Within r²SCAN, Sr3Au4Si4 (Immm) (remark: metallic, and in good metals electrons carry most of the heat) is found to have a Pugh ratio (K/G) of 2.20, a vl of 4.01 km/s, a shear-wave speed cs of 2.13 km/s, a mean sound speed of 2.38 km/s, a θ_Debye of 252 K and a minimum lattice thermal conductivity of 0.58 W/(m K).